DFT results

Within rev-vdW-DF2, a 6-atom aluminum nucleus on the clean InP(110) surface (most stable structure located, not reacted with the substrate) (remark: the same calculation in r2SCAN+rVV10 missed its lab check; may include a change of the surface itself; rests on an intact structure that is metastable against reacting with the surface; the flat form isn't level) is found to have a cluster binding energy per atom vs. separated adatoms on the surface (positive = bound) of 0.44 eV, a single-atom removal energy, referenced to an isolated adatom on the surface of 0.57 eV, a per-atom energy with the bulk metal as zero of 0.46 eV, an average binding energy per atom of the supported cluster, free-atom reference (positive = bound) of 2.88 eV, a ΔE of fission into supported clusters of size 4 and 2 of 0.88 eV and a ΔE of fission into supported clusters of size 3 and 3 of 0.77 eV.
Within RPBE, Cu_3 on TiN(111):F, with F in all sites of the next N layer (most stable structure located, not reacted with the substrate) (remark: the same calculation in r2SCAN+rVV10 missed its lab check; a cluster changed between flat and heaped in this method; an idealized termination) is found to have a cluster binding energy per atom vs. separated adatoms on the surface (positive = bound) of 1.20 eV, a single-atom removal energy, referenced to an isolated adatom on the surface of 1.53 eV, a per-atom energy with the bulk metal as zero of 1.83 eV and an average binding energy per atom of the supported cluster, free-atom reference (positive = bound) of 1.21 eV.
Within r²SCAN+rVV10, a 2-atom nickel nucleus on the clean ZrN(100) surface (most stable structure located, not reacted with the substrate) (remark: this method missed its lab check; the program warned about an electronic state) is found to have a cluster binding energy per atom vs. separated adatoms on the surface (positive = bound) of 0.38 eV, a single-atom removal energy, referenced to an isolated adatom on the surface of 0.76 eV, a per-atom energy with the bulk metal as zero of 1.15 eV and an average binding energy per atom of the supported cluster, free-atom reference (positive = bound) of 3.70 eV.
a 5-atom rhodium nucleus on the clean RuAl(110) surface (most stable structure located, not reacted with the substrate) was studied in r²SCAN+rVV10 (remark: this method missed its lab check; a larger cell may hold a lower, longer shape; the program warned about an electronic state; the slab's magnetism may be an artefact), where its cluster binding energy per atom vs. separated adatoms on the surface (positive = bound) equals 0.41 eV, its single-atom removal energy, referenced to an isolated adatom on the surface equals 0.63 eV, its per-atom energy with the bulk metal as zero equals 0.56 eV, its average binding energy per atom of the supported cluster, free-atom reference (positive = bound) equals 5.23 eV and its ΔE of fission into supported clusters of size 3 and 2 equals 0.47 eV.
a 6-atom Cu cluster on α-cristobalite SiO2(101) with 4.9 Si-CH3 per nm² (lowest form found, unreacted with the surface) was studied in PBEsol (remark: the same calculation in r2SCAN+rVV10 missed its lab check; a lower flat form between the capping groups may have been missed; a cluster changed between flat and heaped in this method), where its cluster binding energy per atom vs. separated adatoms on the surface (positive = bound) equals 1.95 eV, its single-atom removal energy, referenced to an isolated adatom on the surface equals 2.95 eV, its per-atom energy with the bulk metal as zero equals 1.78 eV, its average binding energy per atom of the supported cluster, free-atom reference (positive = bound) equals 2.30 eV, its ΔE of fission into supported clusters of size 4 and 2 equals 2.45 eV and its ΔE of fission into supported clusters of size 3 and 3 equals 3.49 eV.
Within rev-vdW-DF2, a 3-atom Ta cluster on the bare, p(2×2)-reconstructed Si(100) surface with buckled dimers (most stable structure located, not reacted with the substrate) (remark: the same calculation in r2SCAN+rVV10 missed its lab check; may include a change of the surface itself; an atom lies within the surface; rests on an intact structure that is metastable against reacting with the surface; the flat form isn't level) is found to have a cluster binding energy per atom vs. separated adatoms on the surface (positive = bound) of 0.20 eV and a single-atom removal energy, referenced to an isolated adatom on the surface of 1.01 eV.
a 5-atom molybdenum nucleus on the clean GaN(10-10) surface (most stable structure located, not reacted with the substrate) was studied in PBEsol (remark: the same calculation in r2SCAN+rVV10 missed its lab check), where its cluster binding energy per atom vs. separated adatoms on the surface (positive = bound) equals 1.66 eV, its per-atom energy with the bulk metal as zero equals 2.12 eV and its average binding energy per atom of the supported cluster, free-atom reference (positive = bound) equals 5.00 eV.
a 2-atom rhenium nucleus on the surface of monolayer WSe2 (most stable structure located, not reacted with the substrate) was studied in r²SCAN+rVV10 (remark: this method missed its lab check; rests on an intact structure that is metastable against reacting with the surface), where its cluster binding energy per atom vs. separated adatoms on the surface (positive = bound) equals 1.84 eV, its single-atom removal energy, referenced to an isolated adatom on the surface equals 3.68 eV, its per-atom energy with the bulk metal as zero equals 5.33 eV and its average binding energy per atom of the supported cluster, free-atom reference (positive = bound) equals 2.63 eV.
Within RPBE, adsorbed Ru cluster of size n = 3 on Rh(111) (most stable structure located, not reacted with the substrate) (remark: the same calculation in r2SCAN+rVV10 missed its lab check; its magnetic state differs between methods) is found to have a cluster binding energy per atom vs. separated adatoms on the surface (positive = bound) of 0.60 eV, a single-atom removal energy, referenced to an isolated adatom on the surface of 1.08 eV, a per-atom energy with the bulk metal as zero of 1.39 eV and an average binding energy per atom of the supported cluster, free-atom reference (positive = bound) of 4.58 eV.
Within RPBE, a 4-atom W cluster on Ta(110) (lowest form found, unreacted with the surface) (remark: the same calculation in r2SCAN+rVV10 missed its lab check) is found to have a cluster binding energy per atom vs. separated adatoms on the surface (positive = bound) of 0.55 eV, a single-atom removal energy, referenced to an isolated adatom on the surface of 1.02 eV, a per-atom energy with the bulk metal as zero of 1.02 eV, an average binding energy per atom of the supported cluster, free-atom reference (positive = bound) of 6.63 eV and a ΔE of fission into supported clusters of size 2 and 2 of 1.32 eV.
Ti4/Ti(0001) (most stable structure located, not reacted with the substrate) was studied in PBEsol (remark: the same calculation in r2SCAN+rVV10 missed its lab check; the program warned about an electronic state; the slab's magnetism may be an artefact), where its cluster binding energy per atom vs. separated adatoms on the surface (positive = bound) equals 0.37 eV, its single-atom removal energy, referenced to an isolated adatom on the surface equals 0.27 eV, its per-atom energy with the bulk metal as zero equals 0.37 eV, its average binding energy per atom of the supported cluster, free-atom reference (positive = bound) equals 5.46 eV and its ΔE of fission into supported clusters of size 2 and 2 equals 0.93 eV.
Within PBEsol, a 5-atom Ag cluster on Ru(0001) (lowest form found, unreacted with the surface) (remark: the same calculation in r2SCAN+rVV10 missed its lab check) is found to have a cluster binding energy per atom vs. separated adatoms on the surface (positive = bound) of 0.17 eV, a single-atom removal energy, referenced to an isolated adatom on the surface of 0.28 eV, a per-atom energy with the bulk metal as zero of -0.04 eV, an average binding energy per atom of the supported cluster, free-atom reference (positive = bound) of 3.13 eV and a ΔE of fission into supported clusters of size 3 and 2 of 0.38 eV.
Within rev-vdW-DF2, a 3-atom W cluster on monolayer MoTe2 (lowest form found, unreacted with the surface) (remark: the same calculation in r2SCAN+rVV10 missed its lab check; an atom lies within the surface; includes the cost of raising sunken adatoms to the surface; rests on an intact structure that is metastable against reacting with the surface; the flat form isn't level) is found to have a cluster binding energy per atom vs. separated adatoms on the surface (positive = bound) of -0.89 eV and a single-atom removal energy, referenced to an isolated adatom on the surface of 0.82 eV.
Within HSE06+D3(BJ)//r²SCAN+rVV10, the Pt_2 cluster on α-Al2O3(0001) hydroxylated with 15.3 bridging OH per nm² (most stable structure located, not reacted with the substrate) (remark: the same calculation in r2SCAN+rVV10 missed its lab check) is found to have a cluster binding energy per atom vs. separated adatoms on the surface (positive = bound) of 0.67 eV, a single-atom removal energy, referenced to an isolated adatom on the surface of 1.35 eV and an average binding energy per atom of the supported cluster, free-atom reference (positive = bound) of 2.46 eV.
molybdenum cluster (n = 2) on a bare TaN(100) substrate in the distorted cubic phase (most stable structure located, not reacted with the substrate) was studied in r²SCAN+rVV10 (remark: this method missed its lab check; rests on an intact structure that is metastable against reacting with the surface; the program warned about an electronic state; the slab's magnetism may be an artefact; a soft, vacancy-free slab, unlike the real crystal), where its cluster binding energy per atom vs. separated adatoms on the surface (positive = bound) equals 0.73 eV, its single-atom removal energy, referenced to an isolated adatom on the surface equals 1.46 eV, its per-atom energy with the bulk metal as zero equals 2.43 eV and its average binding energy per atom of the supported cluster, free-atom reference (positive = bound) equals 3.56 eV.
Within PBEsol, W_2/H:Ge(100)-(2×1), each dimer atom singly H-capped (putative global minimum, including any reaction with the surface) (remark: the same calculation in r2SCAN+rVV10 missed its lab check; it reacts with the surface, and a lower structure may well be missing) is found to have a cluster binding energy per atom vs. separated adatoms on the surface (positive = bound) of 1.09 eV, a per-atom energy with the bulk metal as zero of 2.43 eV and an average binding energy per atom of the supported cluster, free-atom reference (positive = bound) of 6.71 eV.